First-principles data

PET-MAD-S 1.6 (machine-learned potential) predicts that AgBTe₂ (C2/m) has a volume of 25 Å³/atom.